Computed values

| Compound | Case | Method | Remark | Contact hyperfine coupling to the Zn-67 nucleus [MHz] | ⁶⁷Zn hyperfine coupling A_xx (smallest-magnitude principal value) [MHz] | Principal ⁶⁷Zn HFCC (middle in magnitude) [MHz] | Largest-magnitude principal value of the ⁶⁷Zn hyperfine tensor [MHz] |
|---|---|---|---|---|---|---|---|
| amorphous oxide with a metal composition of In:Ga:Zn = 1:3:6 | Zn atom (neighbours O at 1.90 and 1.92 Å; H at 1.75 Å; nearest metal Zn at 2.69 Å; 1.54 Å from the defect) at an O vacancy holding one H (charge 0; as H on metal; the missing O was bonded to 1 Ga and 3 Zn; nearest metals Zn at 1.5 Å, Zn at 1.9 Å, Zn at 2.3 Å, Ga at 2.5 Å and In at 3.6 Å) | LAK on r2SCAN geometries | not checked against measurements; a learned potential made the glass; it may ionize in a larger cell; the isotropic part lacks core polarization; this form is never the stable one in HSE06 | 246 | 232 | 235 | 270 |
| a-InGaZnO₄ model prepared by cooling at 270 K/ps | Zn atom (neighbours O at 1.94, 2.07 and 2.08 Å; nearest metal In at 2.82 Å; 1.66 Å from the defect) with the most spin in its sphere at an O vacancy with one H 3.0 Å away (charge 0; as H on metal; the missing O was bonded to 1 In, 1 Ga and 1 Zn; the metals nearest to the vacant site are Zn at 1.7 Å, In at 2.1 Å, Ga at 2.5 Å, Zn at 3.2 Å and Zn at 3.5 Å) | r2SCAN | not checked against measurements; a learned potential made the glass; the isotropic part lacks core polarization; this form is never the stable one in HSE06 | 401 | 390 | 392 | 421 |